Simulation summary

1. ordered KTa<sub>0.5</sub>Nb<sub>0.5</sub>O<sub>3</sub> [#44]: PBEsol (remark: doubtful: the cell and its end members may not have kept one structure) enthalpy of mixing ΔH<sub>mix</sub> from the Amm2 end members KNbO<sub>3</sub> and KTaO<sub>3</sub> 2.307 meV/atom